CH3SH molecule on a single Ge dimer of the germanium (100) surface
functional: CCSD(T) embedded in MP2
non-dissociative binding energy: 0.815 eV
barrier height for hydrogen transfer: 0.223 eV
Eb (dissociated molecule): 2.31 eV
E_tot(intact adsorbate) − E_tot(dissociated adsorbate): 1.49 eV

(GeH3)2NH on a Ge–Ge dimer of Si(100)
functional: CCSD(T) embedded in MP2
non-dissociative binding energy: 1.32 eV
barrier height for hydrogen transfer: 0.937 eV
Eb (dissociated molecule): 2.05 eV
E_tot(intact adsorbate) − E_tot(dissociated adsorbate): 0.727 eV

Ge(100) with PH3 adsorbed at a Si–Si surface dimer
functional: CCSD(T) embedded in MP2
non-dissociative binding energy: 0.660 eV
barrier height for hydrogen transfer: 0.511 eV
Eb (dissociated molecule): 2.42 eV
E_tot(intact adsorbate) − E_tot(dissociated adsorbate): 1.76 eV

strained Ge(100) (ε = −1%) with AsH3 adsorbed at a Ge–Ge surface dimer
functional: PySCF (PBE0-D3)
non-dissociative binding energy: 0.785 eV
barrier height for hydrogen transfer: 0.433 eV
Eb (dissociated molecule): 2.39 eV
E_tot(intact adsorbate) − E_tot(dissociated adsorbate): 1.60 eV

AsH3 at a Si–Ge heterodimer on +3%-strained Si(100)
functional: PySCF (PBE-D3)
non-dissociative binding energy: 0.738 eV
barrier height for hydrogen transfer: 0.321 eV
Eb (dissociated molecule): 2.26 eV
E_tot(intact adsorbate) − E_tot(dissociated adsorbate): 1.52 eV

strained Si(100) (ε = −3%) with CH3SeH adsorbed at a Ge–Ge surface dimer
functional: PySCF (PBE-D3)
non-dissociative binding energy: 0.979 eV
barrier height for hydrogen transfer: 0.087 eV
Eb (dissociated molecule): 2.26 eV
E_tot(intact adsorbate) − E_tot(dissociated adsorbate): 1.29 eV

strained Ge(100) (ε = +0.5%) with CF3PH2 adsorbed at a Ge–Ge surface dimer
functional: PySCF (PBE-D3)
non-dissociative binding energy: 0.729 eV
barrier height for hydrogen transfer: 0.398 eV
Eb (dissociated molecule): 1.96 eV
E_tot(intact adsorbate) − E_tot(dissociated adsorbate): 1.23 eV

CH3NH2 adsorbed on a Ge–Si dimer of the Si(100) surface under −1% strain
functional: CCSD(T) embedded in MP2
non-dissociative binding energy: 1.23 eV
barrier height for hydrogen transfer: 0.961 eV
Eb (dissociated molecule): 2.03 eV
E_tot(intact adsorbate) − E_tot(dissociated adsorbate): 0.800 eV